Simulation summary

| Formula | Symmetry | Case | Theory | Result |
|---|---|---|---|---|
| Li2BrI | P4/mmm | - | DFT-LDA | lowest zone-center optical phonon frequency (negative if imaginary) -32.91 cm^-1; relative permittivity εr (electronic contribution, averaged over directions) 4.079; directionally averaged long-wavelength refractive index 2.020; optical anisotropy Δn (ne − no) -0.017 |
| Hg3Mg5S7Se | P3m1 | -1% (0001) biaxial strain | r2SCAN meta-GGA | a 4.071 Å; unit cell dimension c 26.82 Å; ρ_calc 4.429 g cm⁻³; average nearest-neighbour interatomic distance 2.475 Å; shortest Se nearest-neighbour distance 2.517 Å; first-shell Se bond distance (max.) 2.655 Å |